Simulation summary

formula & system & method & remark & shortest distance from the molecule's Cl to the surface's Mo [Å] & precursor Mo height above the top non-hydrogen atom of the undisturbed layer [Å] & Q_Bader(adsorbate) [e] \\
\hline
pristine Mo(110) & MoCl5 adsorbed on a full inhibitor layer of CF3COOH (bound by CF3COOH → C2OF3* + O* + ½ H2; 3.9 per nm²), less one molecule per cell,, slab cell with a surface area of 1.54 nm² & r2SCAN+rVV10 & the inhibitors move aside, over an unknown barrier & 2.46 & -1.2 & -1.06 \\